DFT results

orthorhombic SnGeS2 [Pmn21, no. 31]; r2SCAN+rVV10; conduction-band effective mass along c: 0.30 m0; electron effective mass along a: 0.43 m0; effective mass of electrons along the crystallographic b axis: 0.56 m0
triclinic Cr(C3H6O)2(SCN)2 [P-1, no. 2]; r2SCAN+rVV10; effective electron mass at 5° to the c direction: 2.3 m0; me* at 20° from a: 6.8 m0; effective electron mass at 19° to the b* axis: 16 m0